DFT results

- Nb3Be2Ga2Si2 (space group Immm): r2SCAN mean atomic volume 14.2 Å³/atom